Crystal	System	Theory	ΔZPE‡ relative to the adsorbed pre-reaction complex [eV]	ΔZPE‡ relative to the separated reactants [eV]	Zero-point energy correction to the adsorption energy before reaction [eV]	Reaction zero-point energy change ΔZPE (infinitely separated reactants to infinitely separated products) [eV]
α-cristobalite SiO2(101) with 4.9 single silanols per nm²	reaction Zr-O-H* + Ti(OMe)4 → Zr-O-Ti(OMe)3* + MeOH (next cycle's ligand exchange; following O-H* + ZrCl4 → O-ZrCl3* + HCl and then O-ZrCl3* + H2O → O-ZrCl2(OH)* + HCl and then O-ZrCl2(OH)* + H2O → O-ZrCl(OH)2* + HCl and then O-ZrCl(OH)2* + H2O → O-Zr(OH)3* + HCl; the grafted Zr is bonded to one O and one OH of the surface), 1.63 nm² cell	r²SCAN+rVV10	-0.12	-0.06	0.06	0.00